First-principles data

gas-phase EI fragmentation pathway WOF4(AsH3) + e⁻ → WOF3(AsH3) + F⁺ + 2e⁻ | ωB97M-V//ωB97X-D3(BJ) (remark: not checked against measurements) | thermochemical threshold Eth(0 K) 22.48 eV
dissociative electron attachment to gas-phase SnCl2(NH3) yielding Cl⁻ and SnCl(NH3) | B2GP-PLYP-D3(BJ)//ωB97X-D3(BJ) (remark: not checked against measurements) | thermochemical threshold Eth(0 K) 0.63 eV
gas-phase ion-pair dissociation e⁻ + GaH3(PH3) → GaH2(PH3)⁺ + H⁻ + e⁻ | B2GP-PLYP-D3(BJ)//ωB97X-D3(BJ) (remark: not checked against measurements) | thermochemical threshold Eth(0 K) 8.70 eV
gas-phase dissociative electron attachment e⁻ + c-C4H2F6 → C4HF6 (SMILES FC1(F)[CH]C(F)(F)C1(F)F) + H⁻, parent molecule: 1,1,2,2,3,3-hexafluorocyclobutane | B2GP-PLYP-D3(BJ)//ωB97X-D3(BJ) (remark: not checked against measurements) | thermochemical threshold Eth(0 K) 3.84 eV
gas-phase EI fragmentation pathway MoSF3 + e⁻ → MoF3 + S⁺ + 2e⁻ | r2SCAN-D4//ωB97X-D3(BJ) (remark: not checked against measurements) | thermochemical threshold Eth(0 K) 14.58 eV
dissociative electron ionisation of an isolated HfClBr2 molecule into HfClBr⁺, atomic bromine and 2 outgoing electrons | r2SCAN-D4//ωB97X-D3(BJ) (remark: not checked against measurements) | thermochemical threshold Eth(0 K) 12.03 eV
the gas-phase dissociative ionization e⁻ + C6H5Cl → C6H4Cl (SMILES Clc1[c]cccc1) + H⁺ + 2 e⁻, parent molecule: chlorobenzene | r2SCAN-D4//ωB97X-D3(BJ) | thermochemical threshold Eth(0 K) 18.25 eV
gas-phase DEA channel CuF(OH) + e⁻ → CuF⁻ + OH | B2GP-PLYP-D3(BJ)//ωB97X-D3(BJ) (remark: not checked against measurements; the double hybrid and the other functionals disagree) | thermochemical threshold Eth(0 K) 0.95 eV
gas-phase dissociative electron attachment e⁻ + CF2=CFCH=CH2 → CF2CFCHCH⁻ + H, parent molecule: 1,1,2-trifluoro-1,3-butadiene | r2SCAN-D4//ωB97X-D3(BJ) (remark: not checked against measurements) | thermochemical threshold Eth(0 K) 3.36 eV
gas-phase dissociative electron attachment e⁻ + SiHMe2 → SiMe2⁻ + H | ωB97M-V//ωB97X-D3(BJ) (remark: not checked against measurements) | thermochemical threshold Eth(0 K) 2.35 eV
SiF2(OCH2CF3)⁺ (rearranged) + F + 2e⁻ channel in the electron ionization of gas-phase SiF3(OCH2CF3) | ωB97M-V//ωB97X-D3(BJ) (remark: not checked against measurements) | thermochemical threshold Eth(0 K) 13.46 eV
the gas-phase dissociative electron attachment e⁻ + BH3(SMe2) → BH2(SMe2) + H⁻ | r2SCAN-D4//ωB97X-D3(BJ) (remark: not checked against measurements) | thermochemical threshold Eth(0 K) 3.10 eV